DFT results

* amorphous InGaZnO4, Ga atom (neighbours O at 1.80, 1.87, 1.87 and 1.90 Å; nearest metal In at 3.03 Å; 4.41 Å from the defect) at an O vacancy (charge +1; the missing O was bonded to 2 Ga and 1 Zn; nearest metals Ga at 1.1 Å, Zn at 2.1 Å, Ga at 2.8 Å, Ga at 3.0 Å and Ga at 3.2 Å): HSE06 on r2SCAN geometries (remark: a learned potential made the glass; this form is never the stable one in HSE06) local s spin magnetization inside the PAW sphere 0.003 electrons, p contribution to the atom's net spin in its projector augmented-wave (PAW) sphere 0.003 electrons, d spin density integrated over the atom's PAW sphere 0.001 electrons